Mg6SSe5 [P3m1] / HSEsol / computed direct band gap: 3.623 eV
Ga2Cd2O5 [No. 164], 2 GPa / GW (G0W0 from PBE) / computed direct band gap: 1.651 eV